Formula & Symmetry & Case & Theory & Remark & net spin magnetization integrated over the cell [μB] \\
\hline
Cr4GeC2As & #187 & N_C center, 1 of 8 replaced & HSE06 & doubtful & 45.02 \\